DFT results

am-InGaZnO4, O atom (bonded to 1 In, 2 Ga and 1 Zn at 1.83 to 2.31 Å), no defects, quench #8 by LAK on r2SCAN geometries (remark: such values missed their lab check; a learned potential made the glass) => quadrupole coupling C_Q of ¹⁷O -1.80 MHz